Calculated properties

According to r2SCAN meta-GGA, double perovskite Gd<sub>2</sub>ZnTiO<sub>6</sub> has a first-stage gravimetric Si uptake capacity of 2.7 %.